Simulation summary

According to r2SCAN meta-GGA, cubic perovskite EuLiH<sub>3</sub> has a density of 5.22 g cm⁻³, an energy above the convex hull of competing phases of -8 meV per atom, a cohesive energy of the solid of 2.76 eV per atom and a DOS(E<sub>F</sub>) of 0.04 per eV per atom.